Simulation summary

With PBEsol + Boltzmann transport, we obtain for Si-terminated NiSi(011) surface, MnP structure type, atomically flat and clean (cleavage plane chosen to leave the surface layer 0.78 Å above the adjacent (Ni) layer, primitive (1×1) cell) (remark: the same calculation in r2SCAN missed its lab check on pure metals) a diffuse scattering fraction 1 - p (0 for specular scattering) of 0.926, a resistivity increase due to surface scattering times film thickness, per surface, for thick films, averaged over the direction of current flow of 20.57 μΩ cm nm, a (ρ − ρ_bulk)·d per surface of a thick film, current parallel to [100] of 11.49 μΩ cm nm, a (ρ − ρ_bulk)·d per surface of a thick film, current parallel to [01-1] of 29.63 μΩ cm nm, a diffuse scattering fraction 1 - p before relaxation (0 for specular scattering) of 0.925 and a surface-scattering contribution to the resistivity–thickness product per surface, thick-film limit, for fully diffuse scattering (p = 0) of 22.20 μΩ cm nm.